First-principles data

According to DFT (PBEsol), Ni3Fe [Pmmn] has a formation energy of -0.1 eV per atom. At the DFT (PBE) level, cubic ReBaO3 [#221] shows a calculated band gap of 0.0 eV.